First-principles data

Formula & System & Method & Remark & 1σ width of the In 3d core-level shift (CLS) distribution for the 21 sites where that species is In [eV] & 1σ width of the Zn 2p core-level shift (CLS) distribution for the 25 sites where that species is Zn [eV] \\
\hline
amorphous In-Zn oxide (In:Zn = 1:3) & metal with a share of the trapped electrons at an O vacancy holding one H (charge -1; with two electrons trapped on metals) & HSE06 ΔSCF on r²SCAN geometries & not checked against measurements; a learned potential made the glass; most sites may ionize in a larger cell; some sites aren't minima in HSE06; some sites include a lasting rearrangement of the glass; most sites are probably less stable than at charge +1 & 0.23 & 0.24 \\